Calculated properties

r2SCAN predicts that HB3O5 (P21) has a theoretical direct band gap of 8.74 eV.
HSE06 gives Bi2K3Br9 (P321) a theoretical direct band gap of 3.48 eV.
HSE06 gives AuRbS (Cmcm) a theoretical direct band gap of 3.13 eV.
HSE06 gives Sr2SiP4 (I-42d) a theoretical direct band gap of 1.57 eV.
HSE06 gives KCo2O4 (P21/m) a theoretical direct band gap of 2.19 eV.
r2SCAN+U gives CoTeCl5F (P1) a theoretical direct band gap of 2.79 eV.
r2SCAN+U gives HeFeF3 (Pm-3m) a theoretical direct band gap of 4.29 eV.
HSE06 gives Ni2RbS3 (R-3m) a theoretical direct band gap of 1.49 eV.
HSE06 predicts that HgPbF6 (P312) has a theoretical direct band gap of 3.42 eV.
HSE06 predicts that ThCaO3 (Pnma) has a theoretical direct band gap of 5.69 eV.
HSE06 predicts that ScCu5S4 (P2/m) has a theoretical direct band gap of 1.87 eV.
HSE06 predicts that CuLiK2Te2 (P-6m2) has a theoretical direct band gap of 1.91 eV.
r2SCAN gives OsCrBa2O6 (Fm-3m) a theoretical direct band gap of 1.63 eV.
r2SCAN+rVV10 gives RbMgPO4 (magnesium rubidium phosphate) (R-3) a theoretical direct band gap of 5.13 eV.
r2SCAN predicts that Li3BN2 (lithium boronitride) (P-3m1) has a theoretical direct band gap of 2.48 eV.
HSE06 predicts that TlLuS2 (R3m) has a theoretical direct band gap of 3.21 eV.
HSE06 gives BiLaOTe2 (R-3m) a theoretical direct band gap of 1.76 eV.
HSE06 predicts that Ca2BN5 (C2/m) has a theoretical direct band gap of 4.06 eV and a ρ of 2.15 g cm⁻³.
HSE06 predicts that PdCsF3 (Pm-3m) has a theoretical direct band gap of 3.98 eV and a ρ of 5.80 g cm⁻³.
HSE06 gives Au3Pb2AgS4 (P-1) a theoretical direct band gap of 1.79 eV.
HSE06 predicts that CsLi2AsS4 (I-42m) has a theoretical direct band gap of 3.13 eV.
HSE06 gives Ag2NaKO4 (Pmmn) a theoretical direct band gap of 2.83 eV.
HSE06 gives Li6Ge2O7 (P-1) a theoretical direct band gap of 5.33 eV.
HSE06 gives BPH3F5 (R3) a theoretical direct band gap of 8.79 eV.
HSE06 predicts that ZrGeO4 (zirconium orthogermanate) (I41/amd) has a theoretical direct band gap of 6.31 eV.
r2SCAN gives Lu2LiRbO4 (R3m) a theoretical direct band gap of 3.70 eV.
HSE06 gives NaTaF6 (R-3) a theoretical direct band gap of 8.82 eV.
HSE06 predicts that Sr2C3ON4(CO3) (P1) has a theoretical direct band gap of 3.78 eV.
PBEsol predicts that Cd2Ba6Li2S9 (P3m1) has a theoretical direct band gap of 0.68 eV.
r2SCAN gives Lu3O4F (Cc) a theoretical direct band gap of 3.57 eV.
HSE06 predicts that SnPb4Se5 (R-3m) has a theoretical direct band gap of 0.47 eV.
r2SCAN+rVV10 predicts that HPO3 (P212121) has a theoretical direct band gap of 6.86 eV.